| Crystal | Case | Functional | Remark | Result |
|---|---|---|---|---|
| amorphous HfO₂ with 6.7×10¹⁴ OH/cm² | GaCl3 adsorbed on a full inhibitor layer of aniline (bound by aniline + OH* → C6H6N* + H2O; 4.2 per nm²), less one molecule per cell,, 1.19 nm² supercell | r2SCAN+rVV10 | one patch of a glass that a learned potential made | minimum interatomic distance between Cl of the adsorbed molecule and H of the substrate surface 2.24 Å; minimum interatomic distance between Ga of the adsorbed molecule and C of the inhibitor layer 2.15 Å; elevation of the precursor's Ga above the highest non-hydrogen atom of the undisturbed layer -0.7 Å; Bader charge of the adsorbate -0.27 e |
| bare W(110) | reaction Mo(NtBu)2(NMe2)2 → Mo(NtBu)2(NMe2)* + NMe2* (Mo(NtBu)2(NMe2)2 = bis(tert-butylimido)bis(dimethylamido)molybdenum) at a full inhibitor layer of butanethiol (bound by BuSH → C4H9S* + ½ H2; 6.1 per nm²), less one molecule per cell,, 1.48 nm² cell | r2SCAN+rVV10 | not checked against measurements; a surface atom is drawn up, over an unknown barrier; from a constrained structure, not a true saddle; the reference layer relaxed to a lower form | apparent barrier (transition state vs. separated reactants) 5.76 eV; activation energy E_a referenced to the adsorbed state 6.52 eV; shift of the transition-state energy by the inhibitor, inhibited less uninhibited surface, each at its best site 11.20 eV |